Computed values

When Mo2CH (P4/mmm) is calculated with r2SCAN, the cell volume per atom is 9.6 Å³ per atom.
When Li2AlSn (P4/mmm) is calculated with r²SCAN, for the best-conducting or the mean polarisation, the lowest plasmon energy ħω_p (highest-conductivity or averaged polarization) is 13.27 eV.
When CuIn2Ge2P5 (C2) is calculated with r2SCAN, the cell volume per atom is 21.6 Å³ per atom.
When ScZrON (P4/mmm) is calculated with r2SCAN, the enthalpy of formation is -2.50 eV/atom.
When LiLuNiSn (F-43m) is calculated with r²SCAN+rVV10, the maximum eigenvalue of the hole effective-mass tensor is 0.30 m₀, the splitting between the top two valence bands at the VBM is 0.90 eV, the minimum energy separation to the next conduction band for states near the CBM is 1.22 eV, the smallest energy separation to the next band among states near the valence band maximum is 0.38 eV and the N_v*K* (electrons) is 13.9.
When Li2MgSiS4 (Pna21) is calculated with r2SCAN, the calculated energy gap is 3.99 eV.
When CsBiSn2O6 (P4/mmm) is calculated with PBE, the volumetric mass density is 6.10 g/cm3, the ΔE vs. competing phases is 151 meV/atom and the cohesive energy per atom is 4.18 eV/atom.
We ran linear response in r²SCAN on Na2PdH3 (Immm) and found that its electron-phonon coupling constant λ (r2SCAN) is 0.48.